According to DFT (r2SCAN), Si: silicon with 2 C and 1 F added, structure cbd2f6 has an energy change from the start of -0.73 eV.